First-principles data

When alpha-bismuth(III) oxide (temperature: 100, grain: 2) is calculated with r2SCAN+rVV10, the lattice contribution to the thermal conductivity at 100 K, maximized over direction (Boltzmann equation, r2SCAN functional) is 8.01 W/m-K, the isotopically pure average lattice thermal conductivity at 100 K (r2SCAN, BTE) is 6.55 W/m-K, the r2SCAN BTE 4ph share of heat-carrying phonon scattering at T = 100 K is 3.0 %, the mean free path above which phonons carry half of the heat at 100 K (Boltzmann transport, r²SCAN) is 86.4 nm, the phononic thermal conductivity κ<sub>ph</sub> parallel to the crystallographic a axis at 100 K from the BTE at the r2SCAN level is 7.56 W/m-K and the phonon thermal conductivity along b at 100 K from r²SCAN Boltzmann transport calculations is 5.09 W/m-K. We ran r2SCAN on kesterite Ag<sub>2</sub>ZnSiS<sub>4</sub> (temperature: 100) and found that its lattice contribution to the thermal conductivity at 100 K, maximized over direction (Boltzmann equation, r2SCAN functional) is 2.79 W/m-K, its isotopically pure average lattice thermal conductivity at 100 K (r2SCAN, BTE) is 2.70 W/m-K, its r2SCAN BTE 4ph share of heat-carrying phonon scattering at T = 100 K is 18.2 %, its mean free path above which phonons carry half of the heat at 100 K (Boltzmann transport, r²SCAN) is 52.3 nm, its phononic thermal conductivity κ<sub>ph</sub> parallel to the crystallographic a axis at 100 K from the BTE at the r2SCAN level is 2.79 W/m-K and its phonon thermal conductivity along b at 100 K from r²SCAN Boltzmann transport calculations is 2.79 W/m-K.